First-principles data

formula & symmetry & system & functional & remark & result \\
\hline
GdCo₂B₂ & I4/mmm, tetragonal & - & r2SCAN+DMFT at 600 K with a fixed double counting & with mostly assumed scattering & paramagnet's electronic thermal conductivity at 600 K by DMFT 35.5 W/(m K) \\
Ag₄Zn₃ & I4/mmm, tetragonal & - & r2SCAN & - & phonon-limited resistivity at 300 K along the best direction in r2SCAN, with any correction for spin-orbit coupling 4.70 μΩ cm \\
Pt₂AlO₆ & Pnnm, orthorhombic & - & r2SCAN & - & formation energy -1.28 eV/atom \\
Cu₂CdSiTe₃S & Cm, monoclinic & temperature: 300, mass of: Te, mass: 79.0 & Boltzmann equation in r2SCAN, with Te's mass set to 79 & - & mean lattice thermal conductivity at 300 K by the Boltzmann equation in r2SCAN, with one element's mass changed 3.59 W/(m K); lattice thermal conductivity in its best direction at 300 K by the Boltzmann equation in r2SCAN, with one element's mass changed 4.01 W/(m K); lattice thermal conductivity in its worst direction at 300 K by the Boltzmann equation in r2SCAN, with one element's mass changed 3.14 W/(m K); ratio of the best direction's lattice thermal conductivity to the worst's at 300 K by the Boltzmann equation in r2SCAN, with one element's mass changed 1.28; mean lattice thermal conductivity with one isotope of each element at 300 K by the Boltzmann equation in r2SCAN, with one element's mass changed 3.62 W/(m K); mean width of the phonons, as a share of their frequency, at 300 K by the Boltzmann equation in r2SCAN, with one element's mass changed 2.75 % \\